DFT results

Crystal  Symmetry  Case  observed  Theory  Remark  Result
BiTe3  R-3m  -  -  r²SCAN+rVV10  -  rigidity modulus 18 GPa; E-modulus 44 GPa
Ga2TeF4  Cmcm  -  -  r²SCAN+rVV10  -  net magnetization 0.0 Bohr magnetons per atom
MgGa2TiO6  P2/c  -  -  r²SCAN+rVV10  -  ΔH_f -2.7 eV/atom
Ti5Ni8Ga3  Pm-3m  -  -  DFT-PBEsol  -  ΔH_f -0.5 eV/atom
In3SbS4  P21/m  -  -  r²SCAN+rVV10  -  computed bandgap 0.9 eV
Ca2NiCoN2  Pmmm  -  -  DFT-r2SCAN  -  D_calc 4.23 g/cm³; E_coh 4.59 eV/atom
Co2ClF3  P2/m  -  -  r²SCAN+U+rVV10  -  highest magnetic moment on any atom 2.61 Bohr magnetons; magnetization 0.00 T; ferromagnetic stabilization energy relative to the lowest competing magnetic order -17 meV per magnetic atom
brownmillerite Ca2MnFeO5  -  -  -  r²SCAN+U  -  ΔH_f -2.5 eV/atom
Pb2Ta2O7  Cmc21  (010) surface  -  DFT-r2SCAN  -  surface energy γ 0.5 J m⁻²
Li2MoP5O15  P21/m  -  -  r²SCAN+U+rVV10  -  D_calc 2.88 g/cm³; energy above the lowest-energy combination of other phases 38 meV atom⁻¹
Ti2Zn3Sn  I4/mmm  -  -  DFT-r2SCAN  -  computed bandgap 0.0 eV
LiBH4  Pnma  -  formation enthalpy = -0.3291 eV/atom  DFT-r2SCAN  -  ΔH_f -0.4 eV/atom
V2CuSn  C2/m  -  -  DFT-r2SCAN  -  D_calc 7.67 g/cm³; energy above the lowest-energy combination of other phases 59 meV atom⁻¹; E_coh 4.19 eV/atom; Fermi-level density of states 0.05 per eV per atom
PbZrF8  I-4m2  -  -  DFT-r2SCAN  the crystal is unstable  F2 release energy 1.63 eV per molecule
Mo3Fe2C  P4132  double counting: fixed, bands: r2scan, kelvin: 600  -  r²SCAN+DMFT at 600 K with a fixed double counting, paramagnetic  -  gap in the paramagnetic DMFT spectral function 0.0 eV; largest screened local moment along one axis from paramagnetic DMFT 1.11 Bohr magnetons; maximum root-mean-square z component of the instantaneous local moment in DMFT 2.14 Bohr magnetons
Co3Al2  I4/mmm  -  -  DFT-PBEsol  -  average volume per atom 11 A^3/atom
Ni3CoO4  Cmmm  (100) surface plane  -  DFT-r2SCAN  -  surface energy γ 1.1 J m⁻²
Mn4SiB2  Cmmm  -  -  r²SCAN, by a search for non-collinear orders  -  total magnetic moment allowing for noncollinear order 0.00 μB per formula unit
Ti4N5  I4/m  -  -  DFT-r2SCAN  -  ΔH_f -1.7 eV/atom
BiAsTeSe2  R3m  -  -  a photovoltaic cell's simulation (drift-diffusion, with HSE06's gap and AMSET on r²SCAN's bands)  -  solar cell efficiency 0 %
KNa2CdBiO  Cmcm  -  -  r²SCAN+rVV10  -  average volume per atom 25 A^3/atom
Mn2F7  Cmmm  -  -  r²SCAN+U fit to orders  -  magnon band width W_mag (fit to spin configurations) 80 meV; paramagnetic Curie temperature θ_p by total-energy mapping of magnetic orders 226 K; magnon velocity from energy mapping 4.2 km/s; mean-field T_N from exchange constants fitted to magnetic orderings 274 K
GdLuY2RuBr5  P42/nnm  -  -  DFT-r2SCAN  -  average volume per atom 30 A^3/atom
Ti2VO5  Cc  -  -  r²SCAN+U  -  maximum altermagnetic splitting ΔE_max 0.10 eV; avg. altermagnetic splitting ΔE_avg 0.017 eV; stabilization energy of the best altermagnetic state over the best non-altermagnetic state 4.9 meV per magnetic atom
FeO  P2  -  -  r²SCAN+U  -  net magnetization 0.0 Bohr magnetons per atom
Y2Fe2Pd  I4/mmm  -  -  DFT-r2SCAN  -  ΔH_f -0.1 eV/atom
SrAg5Bi3  P4/nmm  -  -  DFT-r2SCAN  -  average volume per atom 25 A^3/atom
Ag2IrGa  I4/mmm  -  -  DFT-r2SCAN  -  net magnetization 0.0 Bohr magnetons per atom
TaCo3CuAs4  Pm  -  -  r²SCAN+rVV10  -  average volume per atom 14 A^3/atom
Heusler Co2ZrSn  Fm-3m  double counting: fixed, bands: pbesol, kelvin: 600  -  PBEsol+DMFT at 600 K with a fixed double counting, paramagnetic  -  gap in the paramagnetic DMFT spectral function 0.0 eV; DMFT mass enhancement 1/Z 2.21; DMFT electronic specific heat coefficient per formula unit 28.7 mJ/(mol K²); largest screened local moment along one axis from paramagnetic DMFT 0.61 Bohr magnetons; maximum root-mean-square z component of the instantaneous local moment in DMFT 1.47 Bohr magnetons
Co2VGe  Fm-3m  -  -  DFT-r2SCAN  -  D_calc 8.55 g/cm³; energy above the lowest-energy combination of other phases 37 meV atom⁻¹; E_coh 4.74 eV/atom; Fermi-level density of states 0.73 per eV per atom
RbAu  P63/mmc  (10-13) surface plane  -  DFT-r2SCAN  -  surface energy γ 0.2 J m⁻²